First-principles data

1. Sr3Ag2 [R-3]: phonons alone in r²SCAN, at 300 K electron MFP at 300 K (r²SCAN, incl. SOC correction if any) 7.8 nm, intrinsic (phonon-limited) resistivity ρ at 300 K 41.70 μΩ-cm
2. La2Pd2Al(100) surface [C2/c]: r²SCAN surface energy per unit area 0.96 J/m^2
3. Cu2GeTeS2 [Imm2], (011) surface: r²SCAN+rVV10 surface energy per unit area 0.53 J/m^2
4. Ni5O6(131) surface [C2/m]: r²SCAN surface energy per unit area 1.06 J/m^2
5. Cu2SiSe3 [Cc]: optB88-vdW mass density 5.07 g/cm³, energy relative to the most stable decomposition products 12 meV atom⁻¹; vs measured: density 5.237 g/cm³ (β, monoclinic, X-ray density)
6. FeSn2 [I4/mcm]: r²SCAN mass density 8.42 g/cm³, energy relative to the most stable decomposition products 127 meV atom⁻¹, E_coh per atom 3.57 eV atom⁻¹, DOS(E_F) 0.19 per eV per atom
7. Mg3HgSe4 [P-43m]: r²SCAN+rVV10 lattice thermal conductivity along the most conductive direction at 300 K (BTE, r2SCAN) 3.09 W m-1 K-1
8. Ba3TeO4Br2(001) surface [Amm2]: r²SCAN surface energy per unit area 0.27 J/m^2
9. Hf2TaGe2 [P4/mbm]: the Boltzmann equation for a metal (r²SCAN, scaled by Ziman's formula, with PBEsol's spin-orbit correction) phonon contribution to the resistivity at 77 K from Ziman's formula with the r2SCAN functional and any spin-orbit coupling (SOC) correction 3.68 μΩ-cm
10. NdSCl [P21/c]: r²SCAN+rVV10 bulk modulus B 49 GPa
11. Sc5O7 [C2/m]: r²SCAN bulk modulus B 158 GPa
12. SrZnB2O5(001) surface [C2]: r²SCAN (remark: may be polar) surface energy per unit area 1.50 J/m^2
13. Cu2MgSiSe2S2 [Pmn2_1], temperature: 600, bands: hse06, carriers: electrons, doping: 19: strained cells' levels (r²SCAN, without spin-orbit coupling) electron deformation potential 5.8 eV
14. Li2CuIn [F-43m]: r²SCAN V/N 15.5 Å3/atom
15. CuNi3O6 [P-1]: r²SCAN V/N 10.2 Å3/atom
16. BaCuBi [P63/mmc]: GGA-PBEsol modulus of rigidity (G) 27 GPa, E 68 GPa